With PBEsol, we obtain for C1 Cr4 S1 Zn2 [P-3m1, #164] (remark: not the ground state; without LO-TO splitting) an ω_max(Γ) of 743 cm⁻¹.
Calculations on Ge2 Ni1 Pd1 [P2_1/m, #11] (-2.4% uniaxial strain along [001]) with PBEsol yield a DOS within ~0.2 eV of E_F of 0.312 states/eV per atom, an E(ε) − E(0) of 3.046 meV/atom and a tension-positive uniaxial stress of -2.721 GPa.